Computed values

At the r2SCAN+rVV10 level, MoO2(10-1) (P21/c) on HfSe3(001) (P21/m) shows a minimum distance across the interface d_min of 3.18 angstrom and an interface dipole Δ of 0.67 eV.
According to r2SCAN+rVV10 with HSE06 band edges, Pm-3m LaZn(110) on Pmc21 AlInN2(100) [wurtzite (11-20)] (remark: this method failed a lab check: a barrier's change between two metals on one substrate) has a φBn of 0.88 eV and a φBp of 1.64 eV.